{"formula": "La2Y2PtCu3", "sg": "Pmm2", "case": "Pmm2 order with 75% unlike pairs", "xc": "r²SCAN", "N(E) within ~0.4 eV of EF [states/eV per atom]": 0.793}
{"formula": "trigonal PdAgB2F8", "sg": "P-3m1", "xc": "r²SCAN", "N(E) within ~0.4 eV of EF [states/eV per atom]": 0.517}